Computed values

* a single Co adatom on Ta(110) with Pt in a quarter of its top layer: transition-state theory on PBEsol with r2SCAN+rVV10's prefactor (remark: not checked against measurements; may be too low, as the atom has already sunk at this saddle; the added element's arrangement is assumed; the prefactor is assumed, and may be tenfold off) site-exchange rate per path with a top-layer atom, 25 °C 45 s⁻¹, site-exchange rate per path with a top-layer atom, 100 °C 7600 s⁻¹, site-exchange rate per path with a top-layer atom, 250 °C 2.6e+06 s⁻¹, site-exchange rate per path with a top-layer atom, 400 °C 6.7e+07 s⁻¹
* Sc substituting for one Si atom at a depth of 3.3 Å in Ni/Si-terminated NiSi(010), crystal axes b, a, c in order of increasing length: RPBE on rescaled rev-vdW-DF2 geometries (remark: the same calculation in rev-vdW-DF2 missed its lab check on pure metals) Sc_Si defect formation energy with chemical potentials from solid Sc and solid Si 0.03 eV, segregation energy relative to the equivalent site 5.0 Å below the surface (negative if this site is favored) -0.34 eV
* SiHI2 on Si-terminated tetragonal WSi2(112) with 4.0 N(CH3)2 nm⁻² preadsorbed, slab cell with a surface area of 1.24 nm²: rev-vdW-DF2 shortest adsorbate-surface Si-Si bond length 2.38 Å, longest I–Si bond in the adsorbed species 2.54 Å, Si–H bond length in the adsorbate 1.49 Å
* β-Si3N4(0001) surface with 6.0 Cl atoms and 6.0 NH groups per nm², etch step (*N)SiCl3 + Cl2(g) → *NCl + SiCl4(g) (Cl2 breaking the last Si-N back bond; once the site has reacted with 2 HCl), A_cell = 1.50 nm²: HSE06-D3(BJ)//r2SCAN+rVV10 with a ωB97M-V cluster correction (remark: not checked against measurements; includes the strain of a crowded layer) binding energy of the reactant to the surface (negative if bound) -0.23 eV, relative energy of the separated products (separated reactants = 0) -0.64 eV, reaction energy ΔEr (free reactants to adsorbed products, desorption excluded) -1.06 eV, desorption energy E_des of the volatile product 0.42 eV
* silicon-rich hydrogenated amorphous silicon nitride (SiN:H) with 13% H (modelled as Si52N56H16), reaction Si-N + HBr → Si-Br + H-N of one molecule with one Si-N bond, at one 1.75 Å bond picked as typical, with the attacked Si bonded to 1 H and 3 N, and the leaving N to 3 Si at angles of 108° and 133° to the bond: r2SCAN on r2SCAN+rVV10 geometries (remark: not checked against measurements; the glass is a bond-switching model) energy of the pre-reaction complex relative to the gas-phase molecule and the bare glass 2.18 eV
* Pt(CH3)2(cod) adsorbed on Pt(111), cod: 1,5-cyclooctadiene: rev-vdW-DF2 shortest adsorbate-surface Pt-Pt bond length 2.58 Å, smallest bond length between C of the adsorbate and Pt of the surface 2.13 Å, longest Pt–C bond in the adsorbed species 2.32 Å, longest C-C bond length in the adsorbate 1.54 Å
* reaction Hf(CH3O)(MeCp)2(CH3)(NH2)* → Hf(CH3O)(MeCp)2(CH3)* + NH2* on Hf/N-terminated HfN(100): RPBE//rev-vdW-DF2 (remark: this method puts whole depositions too far uphill) ΔE_rxn (species adsorbed separately) -0.13 eV
* α-quartz SiO2 (P3_221), interstitial potassium paired with magnesium incorporated on the silicon sublattice, charge 0, spin 1/2, about C1 symmetry, nucleus: K with 9 O at 2.43 to 3.07 Å and 1 Mg at 2.78 Å, part of the defect, 4.28 Å from the atom with the most spin: DFT-HSE06 (remark: HSE06, which gave the structure, may spread the hole too far; the isotropic part lacks core polarization) ³⁹K hyperfine tensor eigenvalue smallest in magnitude 1.36 MHz, intermediate-magnitude principal value of the ³⁹K hyperfine tensor 1.39 MHz, ³⁹K Azz (principal hyperfine value of largest magnitude) 3.91 MHz
* a-Ga2O3, O atom (bonded to 3 Ga at 1.80 to 1.89 Å), non-defective cell, melt-quench realization 8: DFT-r2SCAN (remark: such values missed their lab check; a learned potential made the glass) C_Q(¹⁷O) 4.45 MHz, EFG tensor asymmetry 0.52
* intact Si–O bond near the interface between Si4O5N2 and Si(001), 1.4 Å into the amorphous Si4O5N2 from interface 1, total charge 0, reaction: among the atoms of Si-O + H2, a step that breaks H-H and forms Si-H and O-H: r2SCAN + transition-state theory with a kT/h prefactor (remark: one path at one site in one model; a more direct path may be much lower; not checked against measurements) log10(k_forward [s⁻¹]), ZPE included, at 125 °C -23.5, log10(k_forward [s⁻¹]), ZPE included, at 400 °C -8.4
* aqueous reaction HF + H16GeO2Si9 (SMILES [OH][Ge]1([OH])[SiH]2[SiH2][SiH]3[SiH2][SiH]([SiH2]2)[SiH2][SiH]1[SiH2]3) → H17FGeO2Si9 (SMILES [OH][Ge]([OH])([F])[SiH]1[SiH2][SiH]2[SiH2][SiH2][SiH2][SiH]([SiH2]2)[SiH2]1), 1 M undissociated species in pure water, implicit solvent only: PBE0-D3(BJ)/SMD//B3LYP-D4 (remark: checked against only a few measurements; the continuum hydrates HF too weakly) reaction free energy at 25 °C -14.4 kJ/mol
* unpassivated hexagonal La2O3(0001), etch step *LaBr2 + HBr(g) → *LaBr2-Br + H (on 1 O), where Br is shared with La (HBr splitting its H-Br bond; once the site has reacted with 2 HBr), A_cell = 1.20 nm²: r2SCAN+rVV10 (remark: the saddle may be that of another motion) Δμ⊥ per cell (initial surface → TS, outward positive) 0.11 e Å
* a free-standing (211) film of 5 cation layers cut from antipolar orthorhombic (Pbca) ZrO2, indexed on a 10.1 × 5.3 × 5.1 Å cell, at +3% biaxial strain, bare: r2SCAN+rVV10 (remark: not checked against measurements; it may have no barrier to the lower form; only metastable) specific surface energy (mean of both faces, relative to the equally strained crystal) 1.53 J/m², energy above the unstrained bulk P21/c phase 551.3 meV per cation, E − E_min (E_min: lowest energy found for this film) 29 meV per cation, magnitude of the vacuum-level step across the film 0.00 eV
* bare Ge(100), with buckled dimers (p(2×2)), band of the antisymmetric N-C stretch of CH3 bonded to N (mixed with the rock of CH3 bonded to N; the lower in wavenumber of 2 such; one mode per cell) at the reacting site after the step Hf(NMe2)4 → Hf(NMe2)3* + NMe2*, 1.3 nm² cell: DFT-PBEsol (remark: another conformer than in r2SCAN+rVV10; the product may have lower forms) harmonic wavenumber 1016 1/cm
* GaF3(01-12) with a single GaF3 unit added, ligand transfer F* + Hhfac → hfac* + HF, which hands hfac to the added Ga atom (originally bonded to 6 F), 2.01 nm² slab cell: HSE06-D3(BJ)//r2SCAN+rVV10 (remark: not checked against measurements; a surface atom is also pulled from its site) ΔEr from the lowest-energy bound state found to the separated products 1.25 eV
* Cl-site P in free-standing BiOCl single layer: rev-vdW-DF2 (remark: the same atoms are lower as another defect; one charge is never the lowest in HSE06 (negative U); such values missed their lab check) acceptor ionization energy (0/−) 1.68 eV, (0/−) defect level below the bottom of the conduction band 1.07 eV, (0/-1) transition level referenced to vacuum -5.98 eV